DFT results

Formula & Symmetry & Functional & Heat of formation [eV/atom] \\
\hline
Ca2Ge7O16 & P-4b2 & r²SCAN & -2.12 \\
NiPd2 & P-3m1 & r²SCAN & -0.02 \\
W$_4$(N$_2$H)(N$_3$)$_{23}$ & P1 & HSE06+D3 & 0.66 \\
In$_2$Sn$_2$Te$_3$ & R$\bar{3}$m & r2SCAN+rVV10 & -0.28 \\
TiTaC2 & R-3m & r²SCAN & -0.88 \\
Ni$_3$CuAlSi$_3$ & R3 & r²SCAN & -0.30 \\
LaPt$_3$Se$_4$ & Pm$\bar{3}$n & LDA & -0.77 \\
Cs3Sc7Zr3S15 & Cm & r²SCAN & -2.03 \\